Compound	Space group	Functional	Result
C15H13ClN2O3	P-1	r2SCAN+rVV10 shifted to the HSE06 gap	lowest photon energy with direct absorption coefficient α_dir ≥ 1 μm⁻¹ 2.97 eV; calculated blueshift of the absorption onset from the bandgap 0.19 eV; lowest photon energy with direct absorption coefficient α_dir ≥ 10 μm⁻¹ 3.10 eV; α at 589 nm (direct transitions only) 0.00 per μm; η_max of an ideal 0.5 μm thick solar cell (direct transitions only) 4.7 %
Ba2CaCu2MoO8	P4/mmm, #123	hybrid DFT (HSE06)	largest magnitude of the magnetisation integrated over one Cu-centred atomic sphere 0.64 Bohr magnetons
AgGeF6	P-1, #2	DFT (r2SCAN)	site-averaged Ag spin moment (incl. induced contributions) 1 Bohr magnetons
YFe(AsO4)2	I-4m2, #119	r2SCAN+U	m*_DOS (electrons) 16 m₀; effective density of states for electrons at T = 300 K 1.6e+21 cm^-3; separation between the lowest conduction band and the next one of the same spin 0.00 eV; effective mass of a hole (m*_h) 3.4 m₀; hole density-of-states effective mass 5.6 m₀; valence band effective density of states N_v at 300 K 3.3e+20 cm^-3
Rb3KAu2Sb2	Pm, #6	r2SCAN+rVV10	energy separation between the two highest valence bands 0.49 eV
C7H18N2O6	P21	r2SCAN+rVV10	N 2p orbital occupancy per atom 3.5; DOS-weighted average of E − E_VBM over occupied N 2p states -7.16 eV
CaAg7Ga5	Imm2	DFT (r2SCAN)	imaginary part of the interband dielectric function at 0.5 eV 143; imaginary part of the interband dielectric function at 0.75 eV 86; imaginary part of the interband dielectric function at 1 eV 56; imaginary part of the interband dielectric function at 1.25 eV 43; imaginary part of the interband dielectric function at 1.5 eV 30; imaginary part of the interband dielectric function at 2 eV 21
Yb4Ru7Sb6	Im-3m	DFT (r2SCAN)	mean atomic volume 19.1 A^3/atom
Y3Rh4In7	C2/m, #12	DFT (r2SCAN)	mean atomic volume 21.4 A^3/atom
Ba2Bi2O2Te3	C2/m, #12	r2SCAN+rVV10	calculated direct band gap deformation potential ∂E_g,dir/∂ln V 0.39 eV; B 35.7 GPa
ErBi	Fm-3m	r2SCAN+rVV10	minimum Er–Bi interatomic distance 3.11 Å
Y5Ge6	Cmmm	DFT (r2SCAN)	CIE L* 73; redness (a*) 2; b* coordinate in CIELAB colour space -2; C* (CIELAB color) 3
Pt3ZnSi5	C2/c	DFT (r2SCAN)	shear modulus μ 29.7 GPa; E 84.0 GPa; Poisson ratio (ν) 0.41; density 9.15 g/cc; B 164 GPa; universal elastic anisotropy index 1.0
C24H18Cl4N2O8	P-1	r2SCAN with spin–orbit coupling	spin splitting ΔE_VB 0.00 meV; VB spin-splitting coefficient α 0.00 eV Å; spin-splitting energy ΔE (CB) 0.00 meV; k-linear conduction-band spin-splitting coefficient 0.00 eV Å
La3Rh7Pd2	R-3m, #166	DFT (r2SCAN)	absorption cross section per unit volume of a small sphere in water from 400 to 700 nm 13 μm²/μm³; absorption cross section per unit volume of a small sphere in water from 700 to 1350 nm 3.7 μm²/μm³
Ag8Zn2Sn	P2/m, #10	DFT (r2SCAN)	formation energy 0.06 eV per atom